DFT results

r2SCAN meta-GGA run on trigonal SnGe2(10-11) surface (P-3m1, trigonal), 3.5 Å slab, dangling bonds saturated with H finished: conduction band minimum below the vacuum level = 4.47 eV
r2SCAN meta-GGA run on monoclinic ordered CoGe0.25Si0.75 (Pm, monoclinic) finished: net spin moment = 0.23 μB per atom
GGA-PBEsol run on cassiterite (stannic oxide), (100) surface plane, d_slab = 4.8 Å finished: mean nearest-neighbour distance = 2.015 Å, film thickness measured between the outermost atomic centers = 4.456 Å, minimum distance between any two atoms = 2.009 Å
DFT-LDA run on rhombohedral TiSiC2 (R3m, rhombohedral), neutral V(C) (next to 3 Si and 1 Ti), biaxially strained by -1% in the (0001) plane (ordered-cell indices), supercell of 64 atoms, chemical potentials of the pure elements (remark: doubtful: it includes the strain energy of another functional's geometry) finished: formation energy E_f = 2.18 eV
GGA-PBEsol run on rhombohedral ZrSn3S8 (R-3m, rhombohedral) (remark: doubtful) finished: average electronic part of the relative permittivity = 8.832, direction-averaged n(0) = 2.972
r2SCAN+D4 run on In4Se3S (Cm) finished: calculated Eg (direct) = 0.798 eV
r2SCAN meta-GGA run on trigonal YNaOS(11-20) surface (P3m1, trigonal), d_slab = 8.5 Å finished: conduction band minimum below the vacuum level = 1.68 eV
PET-OMat-S+D3(BJ) (machine-learned potential) run on GaAl5N6 (P31m), C substituting for N (site 1 of 3), 1 in 18 finished: energy of substitution = 4.42 eV
DFT-LDA run on alpha-molybdenum disilicide(001) surface, d_slab = 7.9 Å finished: calculated bandgap energy = 0.00 eV
revPBE run on tetragonal Li4RhH4(001) surface (I4/m, tetragonal), d_slab = 6.0 Å finished: calculated bandgap energy = 0.00 eV
optB88-vdW run on monoclinic HfPtS4 (P2/m, monoclinic), two-dimensional (2D) nanosheet, 2-layer (remark: doubtful: the cells may differ in a second way, such as a distortion that only some of them made, so their differences needn't come from the stated change) finished: conduction band minimum below the vacuum level = 5.49 eV
GGA-PBE run on monoclinic K2Pt4Se3S3 (Cm, monoclinic), neutral V(Se) (site 1 of 2), 24-atom host supercell finished: average nearest-neighbor outward relaxation at the defect site = -0.108 Å, largest displacement of a host atom = 0.378 Å
HSE06 hybrid DFT run on orthorhombic Pb3S2Se(001) surface (Immm, orthorhombic), d_slab = 12.7 Å finished: calculated Eg (direct) = 1.502 eV
SevenNet-0 (machine-learned potential) run on monoclinic ScB3O6 (C2, monoclinic), Pb(Sc), 1 in every 4 substituted finished: energy of substitution = 6.59 eV
DFT-LDA run on hexagonal diamond tin (P63/mmc, hexagonal), As(Sn), As doping level: 6.25% finished: density of states within about 0.4 eV of the Fermi energy = 0.218 states/eV per atom
GGA-PBE run on fcc ruthenium metal, Ni(Ru), 1 in every 27 substituted finished: density of states within about 0.4 eV of the Fermi energy = 1.075 states/eV per atom